DFT results

We ran DFT-PBEsol on a neutral vacancy on the gallium sublattice (V_Ga) in ZrFeCoGa in No. 216 (32-atom cell) and found that its average DOS within approximately ±0.4 eV of the Fermi level is 0.983 states/eV per atom.
When an iodine dopant on a tellurium site (I_Te) in HfPtSe₂Te₂ in No. 164 (1 in 8) is calculated with rVV10, the average DOS within approximately ±0.4 eV of the Fermi level is 0.342 states/eV per atom.
When Ba₂ZnHg₃Al₂Ge₂ in No. 5 is calculated with DFT-PBEsol, the average DOS within approximately ±0.4 eV of the Fermi level is 0.333 states/eV per atom and the BaZn₂AlGe–BaHg₂AlGe mixing energy (Imm2 endmembers as reference) is -15.44 meV per atom.
When Zr₃Co₂PdAl₃ in No. 157 is calculated with DFT (r2SCAN), the average DOS within approximately ±0.4 eV of the Fermi level is 0.537 states/eV per atom.
When Zr₂TiSe₃Te₃ in No. 8 is calculated with DFT (LDA), the average DOS within approximately ±0.4 eV of the Fermi level is 0.371 states/eV per atom.
We ran DFT-PBEsol on neutral antisite magnesium on the gallium sublattice (Mg_Ga) (5-fold site) in Sr₂MgAg₄Ga₃ in No. 115 (30-atom cell) and found that its average DOS within approximately ±0.4 eV of the Fermi level is 0.501 states/eV per atom.
We ran PBEsol+SOC on Co4Cu in I4/mmm and found that its average DOS within approximately ±0.4 eV of the Fermi level is 1.150 states/eV per atom, its maximum site-projected spin moment is 1.609 Bohr magnetons and its maximum absolute local orbital moment is 0.077 Bohr magnetons.
When an iron dopant on a ruthenium site (Fe_Ru) in Ti₃MoRu₂ in No. 123 (1 in 8) is calculated with r2SCAN+rVV10, the average DOS within approximately ±0.4 eV of the Fermi level is 0.649 states/eV per atom.